First-principles data

HSE06 run on O vacancy with 2 added H atoms near the monoclinic HfO2(001)/amorphous SiO2 interface, 2.0 angstroms inside the SiO2 (amorphous) from interface 1 (remark: one site in one model; this method missed its lab check) finished: CTL (+2/0) relative to the m-HfO2 VBM = 4.08 eV